compound, symmetry, system, theory, remark, result
hexagonal La2O3, P-3m1, "Ge on La's site next to Ge on La's site, charge -1, spin 1/2, about C1 symmetry", PBEsol on HSE06 geometries, this charge is never the stable one, total spin population on the Ge atoms 0.45 electrons; total spin population on the La atoms 0.06 electrons; total spin population on the O atoms 0.48 electrons
N1 W2, I4_1/amd, "freestanding 0.79-nm-thick (001)-oriented thin film, 12 atomic layers, both faces W-terminated and cut 0.14 Å above the next N layer, T = 300 K, current along the less conductive in-plane <100> axis", r2SCAN, not checked against measurements, "Sharvin conductance per unit width 4.72 G₀/nm; area-normalized ballistic conductance 0.465 ×10¹⁵ S/m²; (G_bal/A)/(G_bal/A)_bulk 0.529; conductivity ratio σ/σ_bulk assuming equal, constant relaxation times 0.423"
the aqueous cleavage of the Ta-O bond of TaO(OH)2-OTaO(OH)2 (a cluster model of Ta2O5) by OH⁻, -, "3 further explicit waters, etchant at 1 mol/L, hydrolysis", ωB97M-V/SMD//B3LYP-D4, "this method missed its lab check; the change with temperature is unreliable; the metal has fewer neighbors than in many solids, so may react far more easily than its film; the metal may hold too few waters; ωB97M-V's barriers on metals are below measured ones; forms with a further bridge, which can be much lower, were left out", "effective activation Gibbs energy at 80 °C (maximum rise above the lowest preceding minimum, reactants included) 53.6 kJ mol⁻¹; log₁₀(k_TST/s⁻¹) per bond (80 °C, [etchant] = 1 M) 4.9"
amorphous indium zinc oxide with an atomic In:Zn ratio of 2:1, -, "O atom (bonded to 3 In and 1 Zn; to 2 In and 1 Zn without the defect; 2.72 Å from the defect) at interstitial H (charge -1; as H on metal; nearest metals Zn at 1.6 Å, Zn at 1.7 Å, In at 2.9 Å, In at 3.3 Å and Zn at 3.6 Å)", LAK on r²SCAN geometries, such values missed their lab check; a learned potential made the glass; usually not the lowest form at this charge; includes a lasting rearrangement of the glass, nuclear quadrupole coupling constant C_Q of ¹⁷O -3.08 MHz
Al, Fm-3m, "randomly placed In atoms on Al sites, 5.8 per 100 lattice sites", PBEsol, -, volumetric mass density 3.16 g/cc; ΔV/V0 vs. the defect-free crystal with equal site count (uncertainty ≥ 0.5 percentage points) 3.8 %
amorphous gallium zinc oxide with an atomic Ga:Zn ratio of 2:1, -, "O atom (bonded to 2 Ga and 1 Zn; to 3 Ga without the defect; 3.64 Å from the defect) at an O vacancy with one H 4.1 Å away (charge -1; as H on metal; the missing O was bonded to 2 Ga and 1 Zn; the metals nearest to the vacant site are Zn at 1.3 Å, Ga at 1.4 Å, Ga at 2.5 Å, Ga at 3.3 Å and Ga at 3.7 Å)", HSE06 on r²SCAN geometries, such values missed their lab check; a learned potential made the glass; metals trap two of the electrons; includes a lasting rearrangement of the glass, nuclear quadrupole coupling constant C_Q of ¹⁷O 5.08 MHz
clean (110) surface of molybdenum, -, "band of the rock of CH3 bonded to N (mixed with the wag of CH2 bonded to two Mo and N; 2 modes per cell) at the reacting site after the step NMe2* → MeN=CH2* + H* (earlier: NMe2 is adsorbed alone), in-plane cell area of 1.1 nm²", rev-vdW-DF2, not checked against measurements; the product may have lower forms, absolute IR intensity A per cell (E-field perpendicular to the surface) 0.7 km/mol
amorphous indium gallium oxide with an atomic In:Ga ratio of 1:5, -, "O atom (neighbours Ga at 1.80 Å (which has 4 O), Ga at 1.82 Å (3 O); 2.64 Å from the defect) at an O vacancy (charge 0; the missing O was bonded to 1 In and 2 Ga; nearest metals Ga at 1.3 Å, Ga at 1.8 Å, In at 2.4 Å, Ga at 3.3 Å and Ga at 3.6 Å)", HSE06 on r²SCAN geometries, "such values missed their lab check; a learned potential made the glass; the sign means little, as η is near 1", nuclear quadrupole coupling constant C_Q of ¹⁷O -4.08 MHz; ηQ 0.99
gas-phase OA reaction Rh(C2H4)2(acac) + PH3 ⟶ RhH(C2H4)2(acac)(PH2), -, acac: acetylacetonate, transition-state theory with Eckart tunneling on ωB97M-V//ωB97X-D3(BJ), this method missed its lab check on rates; may be far slower at low pressure, log10(k∞/cm³ molecule⁻¹ s⁻¹) at 100 °C -22.2; log10(k∞/cm³ molecule⁻¹ s⁻¹) at 200 °C -20.4; log10(k∞/cm³ molecule⁻¹ s⁻¹) at 300 °C -19.2; log10(k∞/cm³ molecule⁻¹ s⁻¹) at 400 °C -18.3
polar Pca2_1 Hf0.5Zr0.5O2(111) slab between the (0001) faces of two ruthenium electrodes shorted together, -, "6 cation planes thick, ordered alloy, hcp Ru strained to fit the film, abrupt single-domain model, polarization counted from cubic fluorite, with Pt in place of the metal of the electrode's first plane at its top interface, at the bottom electrode", PBEsol on r²SCAN+rVV10 geometries, the same calculation in r2SCAN+rVV10 missed its lab check; includes any change in the interface's bonding, electron barrier change ΔΦn upon polarization switching (away from the electrode minus toward it) -0.21 eV
the reaction CH2NH2* → CH2* + NH2* on Ni/Si-terminated NiSi(010) (axes b < a < c), -, -, r²SCAN+rVV10//rev-vdW-DF2, not checked against measurements, "energy change of the surface reaction, each species adsorbed on its own -0.50 eV"
MgO, Fm-3m, "Sn on Mg's site, net spin 1 μB at charge +1 and 0 μB at charge 0", HISS, "one charge is never the lowest (negative U); from an extrapolated curve; such barriers missed their lab check, and real ones can be far lower", "electron capture barrier Eb (classical, CCD, initial charge state q = +1) 0.26 eV"
Ti, P63/mmc, "free-standing 1.86 nm thick (0001) film, 8 atomic layers", PBEsol on rescaled r²SCAN geometries, functionals differ widely on its moments, "electronic density of states at the Fermi energy, N(EF) 1.39 states/(eV atom)"
GaN(10-10) surface with one NH2 bonded to each topmost Ga atom and one H to each topmost N atom, -, "reaction NH2* + H2O2 → OOH* + NH3 (surface group's replacement), in-plane supercell area of 0.99 nm²", r²SCAN+rVV10, not checked against measurements; includes a rearrangement after desorption, energy required to desorb the gaseous product -0.40 eV
intermediate in the aqueous cleavage of the Si-N bond of SiF3-N(SiH3)2 (a cluster model of silicon nitride) by F⁻, -, "no further explicit waters, etchant at 1 mol/L, associative path; at this point: adduct", B3LYP-D4/C-PCM, -, Si–N(leaving group) distance 1.740 Å
glassy Al2SiO5, -, "reaction Al-O + H2 → Al-H + H-O of one molecule with one Al-O bond, one scissile bond of 1.92 Å selected for a low-lying transition state, with 5 O around the target Al and 3 Al around the leaving O, whose other bonds are at 124° and 127° to it", rev-vdW-DF2 on r²SCAN+rVV10 geometries, the same calculation in r2SCAN+rVV10 missed its lab check on reaction energies; a learned potential made the glass; the search is unsure in glasses with a metal, energy of the product minus that of the free molecule plus the empty glass 0.68 eV